Within B3LYP-D4/C-PCM, the third transition state in the aqueous cleavage of the Ga-O bond of GaCl2(H2O)-OGa(OH)2(H2O) (a cluster model of Ga2O3) by HF2⁻ (3 further explicit waters, etchant at 1 mol/L, a path on which the metal first binds the new group; at this point: Ga-O breaks) is found to have a gallium–oxygen separation along the bond to the leaving group of 2.736 Å and an unsigned wavenumber of the imaginary mode of 76 cm⁻¹.
Within B3LYP-D4/C-PCM, Ga(OH)F(H₂O)-OGa(OH)₂(H₂O) + HF + H₃O⁺ (aq), TS3 of Ga-O cleavage, Ga₂O₃ cluster model (3 further explicit waters, etchant at 1 mol/L, its parts already together, a path on which the metal first binds the new group; at this point: Ga-O breaks) is found to have a gallium–oxygen separation along the bond to the leaving group of 3.343 Å and an unsigned wavenumber of the imaginary mode of 110 cm⁻¹.